Calculated properties

According to GGA-PBEsol, Pb2SrTl [P4/mmm] (wavelength: 532, thickness: 10) has a smallest principal value of ħω_p of 6.21 eV, a reflectance (532 nm) of 79 %, a localized surface plasmon resonance quality factor −ε1/ε2 at 532 nm of 1.64, a lightness L* of 91, a colour coordinate a* of 0.00 and a colour coordinate b* of 1. According to r2SCAN+rVV10, InNSr [P4/nmm] (wavelength: 633, thickness: 10) has a smallest principal value of ħω_p of 1.56 eV, a reflectance (633 nm) of 35 %, a localized surface plasmon resonance quality factor −ε1/ε2 at 633 nm of 0.00, a lightness L* of 63, a colour coordinate a* of 9 and a colour coordinate b* of -3. According to GGA-PBEsol, Ga3Mg14Sr2 [R-3m] (wavelength: 350, thickness: 10) has a smallest principal value of ħω_p of 3.42 eV, a ratio of the second-largest to the largest principal plasma energy of 1, a reflectance (350 nm) of 78 %, a localized surface plasmon resonance quality factor −ε1/ε2 at 350 nm of 2.17, a lightness L* of 91 and a colour coordinate a* of 0.00. At the GGA-PBEsol level, CaP2Rh2 [I4/mmm] (wavelength: 800, thickness: 10) shows a smallest principal value of ħω_p of 2.52 eV, a reflectance (800 nm) of 56 %, a localized surface plasmon resonance quality factor −ε1/ε2 at 800 nm of 0.00, a lightness L* of 75, a colour coordinate a* of 3 and a colour coordinate b* of 4. According to r2SCAN meta-GGA, CsCu2Se2 [Pmm2] (wavelength: 633, thickness: 10) has a smallest principal value of ħω_p of 0.08 eV, a width of the transparency window above the lowest plasmon of 1.23 eV, a reflectance (633 nm) of 22 %, a localized surface plasmon resonance quality factor −ε1/ε2 at 633 nm of 0.00, a lightness L* of 32 and a colour coordinate a* of 31. At the r2SCAN meta-GGA level, CuGe2Y [Cmcm] (wavelength: 633, thickness: 10) shows a smallest principal value of ħω_p of 2.58 eV, a reflectance (633 nm) of 60 %, a localized surface plasmon resonance quality factor −ε1/ε2 at 633 nm of 0.18, a lightness L* of 81, a colour coordinate a* of 0.00 and a colour coordinate b* of 5. According to r2SCAN meta-GGA, rock-salt SeZn has a smallest principal value of ħω_p of 2.37 eV and a solar-weighted absorptance of a planar surface of 70 %. According to r2SCAN meta-GGA, KBi [P4/mmm] has a smallest principal value of ħω_p of 1.88 eV, a solar-weighted absorptance of a planar surface of 30 %, a localized surface plasmon resonance quality factor −ε1/ε2 at 1550 nm of 6.14, a reflectance (1550 nm) of 68 %, a reflectance difference between polarizations at 1550 nm of 86 points and a ratio of the second-largest to the largest principal plasma energy of 1. At the r2SCAN meta-GGA level, BiI2NaSr [P4/nmm] shows a smallest principal value of ħω_p of 0.01 eV, a solar-weighted absorptance of a planar surface of 51 %, a localized surface plasmon resonance quality factor −ε1/ε2 at 1064 nm of 6.37, a reflectance (1064 nm) of 68 % and a reflectance difference between polarizations at 1064 nm of 77 points. According to r2SCAN meta-GGA, Al8CuPt3 [Pm-3m] has a smallest principal value of ħω_p of 7.17 eV, a solar-weighted absorptance of a planar surface of 20 %, a localized surface plasmon resonance quality factor −ε1/ε2 at 532 nm of 2.51, a reflectance (532 nm) of 79 %, a visible light transmittance of a film 10 nm thick of 57 % and a reflectance difference between polarizations at 532 nm of 0 points. At the r2SCAN meta-GGA level, Sr5Au4 [P21/c] shows a smallest principal value of ħω_p of 2.29 eV, a solar-weighted absorptance of a planar surface of 37 %, a localized surface plasmon resonance quality factor −ε1/ε2 at 633 nm of 1.06, a reflectance (633 nm) of 69 %, a visible light transmittance of a film 10 nm thick of 51 % and a reflectance difference between polarizations at 633 nm of 5 points. According to r2SCAN+rVV10, LuHCl [P4/nmm] has a smallest principal value of ħω_p of 1.24 eV, a solar-weighted absorptance of a planar surface of 63 %, a localized surface plasmon resonance quality factor −ε1/ε2 at 633 nm of 0.00, a reflectance (633 nm) of 30 %, a visible light transmittance of a film 10 nm thick of 48 % and a reflectance difference between polarizations at 633 nm of 3 points.